Q: What does HSE06 hybrid DFT give for the (010) surface of arsenopyrite-type FeAsSe (11.6 Å film)?
A: The CBM depth below vacuum is 4.40 eV.

Q: What does MVS give for the (0001) surface of Pd2TeSe6 (P-31m) (4.8 Å film)?
A: The CBM depth below vacuum is 5.15 eV.

Task: estimate the HSEsol result for the (100) surface of GaAl2As3 (Cmc21) (12.0 Å film).
Answer: CBM depth below vacuum 3.80 eV

Task: estimate the HSE06 hybrid DFT result for the (101) surface of FrCdP (P4/nmm) (8.0 Å film).
Answer: CBM depth below vacuum 3.05 eV

Q: What does HSE12s give for the (10-11) surface of SnBr2 (P63/m) (8.1 Å film)?
A: The CBM depth below vacuum is 3.13 eV.

Q: What does WC give for the (010) surface of wolframite-type magnesium molybdate (17.1 Å film)?
A: The CBM depth below vacuum is 3.86 eV.

Task: estimate the DFT (PBEsol) result for the (11-20) surface of KLi2AsBr6 (R-3) (13.4 Å film).
Answer: CBM depth below vacuum 4.01 eV

Q: What does optPBE-vdW give for Sb substituting for S (site 1 of 2) in a sheet of TiS2I2 (1 in 12) (remark: doubtful)?
A: The CBM depth below vacuum is 5.17 eV.

Q: What does HLE16 give for a sheet of ZnPSeS2?
A: The CBM depth below vacuum is 5.12 eV.

Q: What does mBEEF give for the (100) surface of tetragonal BaHAt (P4/nmm) (9.4 Å film)?
A: The CBM depth below vacuum is 1.57 eV.

Q: What does DFT (PBEsol) give for the (100) surface of CsTlCu2Cl4 (I222) (7.4 Å film)?
A: The CBM depth below vacuum is 2.58 eV.

Q: What does HSE06@PBE give for a sheet of WMoO6 (Pm) (1 layer) (remark: doubtful)?
A: The CBM depth below vacuum is 7.05 eV.

Q: What does DFT (PBEsol) give for the (11-20) surface of CsYCdBr6 (P312) (7.2 Å film)?
A: The CBM depth below vacuum is 3.34 eV.

Task: estimate the DFT-LDA result for the (11-20) surface of rhombohedral ordered In0.25Al0.75Sb (R3m) (11.1 Å film).
Answer: CBM depth below vacuum 4.23 eV

Q: What does HSEsol+SOC give for the (11-20) surface of SrTa2O6 (P-31m) (10.6 Å film)?
A: The CBM depth below vacuum is 2.92 eV.

Q: What does DFT (PBEsol) give for the (010) surface of monoclinic Ga3Al2P4Sb (Cm) (5.9 Å film)?
A: The CBM depth below vacuum is 5.09 eV.

Q: What does HSE03+SOC give for the (10-10) surface of trigonal KRhTe2 (P-3m1) (14.1 Å film)?
A: The CBM depth below vacuum is 3.55 eV.

Task: estimate the MS-B86bl result for the (110) surface of monoclinic Tl3In2I5 (C2/m) (9.2 Å film).
Answer: CBM depth below vacuum 2.67 eV

Task: estimate the HSE06 hybrid DFT result for the (010) surface of monoclinic ordered PbSe0.5Te0.5 (C2/m) (17.8 Å film).
Answer: CBM depth below vacuum 3.75 eV

Q: What does GAM give for the (11-20) surface of Li2TiN2 (P-3m1) (9.1 Å film)?
A: The CBM depth below vacuum is 2.12 eV.

Q: What does HISS give for the (100) surface of MgLaNO (Pca21) (8.5 Å film)?
A: The CBM depth below vacuum is 1.35 eV.

Q: What does PBEsol+D3(BJ) give for the (010) surface of monoclinic B3PAsSb (Cm) (8.5 Å film)?
A: The CBM depth below vacuum is 4.67 eV.

Q: What does DFT (PBEsol) give for the (11-20) surface of rhombohedral ordered CdS0.75Te0.25 (R3m) (8.5 Å film)?
A: The CBM depth below vacuum is 4.23 eV.

Q: What does DFT-LDA give for the (010) surface of monoclinic MgSe2 (C2/m) (8.9 Å film)?
A: The CBM depth below vacuum is 5.05 eV.

Q: What does HSE06 hybrid DFT give for the (110) surface of tetragonal SrGeN2 (I-42d) (6.0 Å film)?
A: The CBM depth below vacuum is 1.80 eV.

Q: What does DFT (PBEsol) give for the (100) surface of tetragonal CsTl2NbTe4 (I-42m) (16.4 Å film)?
A: The CBM depth below vacuum is 3.99 eV.

Q: What does WC give for the (010) surface of monoclinic Sn2Te5 (C2/m) (8.6 Å film)?
A: The CBM depth below vacuum is 4.03 eV.

Q: What does mTASK give for a sheet of monoclinic SnSSe (C2/m) (2 layers)?
A: The CBM depth below vacuum is 4.70 eV.

Task: estimate the rVV10 result for a sheet of rhombohedral MnC2O6 (R-3) (4 layers).
Answer: CBM depth below vacuum 6.25 eV

Task: estimate the DFT-LDA result for the (100) surface of orthorhombic TlO4Cl (Pnma) (9.3 Å film).
Answer: CBM depth below vacuum 2.91 eV

Task: estimate the DFT (PBEsol) result for the (100) surface of orthorhombic CsAc2F7 (Cmmm) (7.8 Å film).
Answer: CBM depth below vacuum 1.64 eV

Task: estimate the PBEsol+D3(BJ) result for the (100) surface of triclinic SrCl4 (P-1) (15.3 Å film).
Answer: CBM depth below vacuum 4.79 eV